DFT results

MoZrN (P4/nmm)
functional: HSE06 hybrid DFT
electronic DOS in a window of about ±0.2 eV centered on the Fermi energy: 0.311 states/eV per atom

Pu (Fddd)
functional: TM
electronic DOS in a window of about ±0.2 eV centered on the Fermi energy: 2.071 states/eV per atom
mean Fermi speed: 2.479 10⁵ m/s

CoPt2Cu (R-3m), (10-10) surface, 7.8 Å film
functional: DFT (PBEsol)
electronic DOS in a window of about ±0.2 eV centered on the Fermi energy: 0.969 states/eV per atom
DOS spin polarization near E$_F$: -53.45 %
highest spin moment of any atom: 2.034 μ_B

NiIrBaAs$_2$ (I$\bar{4}$m2), (100) facet, d$_{slab}$ = 8.0 Å
functional: rev-vdW-DF2
electronic DOS in a window of about ±0.2 eV centered on the Fermi energy: 0.576 states/eV per atom

L10 CdPd, (110) facet, d$_{slab}$ = 10.6 Å
functional: DFT (PBEsol)
electronic DOS in a window of about ±0.2 eV centered on the Fermi energy: 0.330 states/eV per atom

In$_3$Y$_6$O$_2$ (I4/mmm), (101) facet, d$_{slab}$ = 4.6 Å
functional: DFT (PBEsol)
electronic DOS in a window of about ±0.2 eV centered on the Fermi energy: 0.614 states/eV per atom

D024 Pt$_3$Ti (P6$_3$/mmc), (0001) facet, d$_{slab}$ = 11.2 Å
functional: HSE06 hybrid DFT
electronic DOS in a window of about ±0.2 eV centered on the Fermi energy: 0.476 states/eV per atom

InPtRhSc (I$\bar{4}$m2)
functional: r2SCAN meta-GGA
electronic DOS in a window of about ±0.2 eV centered on the Fermi energy: 0.275 states/eV per atom
mean Fermi speed: 7.373 10⁵ m/s